compound	symmetry	case	method	result
Ta2N	P-31m	Be on N's site, the lowest of the inequivalent sites	DFT (r2SCAN)	q_Bader(Be) 0.41 e; μ(Be) 0 μ_B; defect relaxation volume 5.8 Å3; minimum Be-Ta distance 2.24 Å
W2C	P-31m	Be migration by the vacancy mechanism, on W's site, paired with a vacancy of W	DFT (r2SCAN)	Bader charge of Be in the lowest-energy configuration 1.63 e; local magnetic moment on Be in the most stable configuration 0 μ_B; ΔV_rel (ground state) -8.5 Å3; shortest Be-C distance in the lowest-energy state 1.91 Å
hexagonal Ti₃SiC₂	P6₃/mmc	beryllium-on-carbon substitution	DFT (r2SCAN)	q_Bader(Be) -0.61 e; μ(Be) 0 μ_B; defect relaxation volume 6.7 Å3; minimum Be-Ti distance 2.21 Å
4H-SiC	-	germanium-on-silicon substitution paired with a beryllium-on-silicon substitution, 4H polytype, charge -2, on the Si site with 4 C at 1.89 to 1.90 Å, atom: Be with 4 C at 1.87 to 1.92 Å, part of the defect	DFT (r2SCAN)	ground-state q_Bader(Be) 1.65 e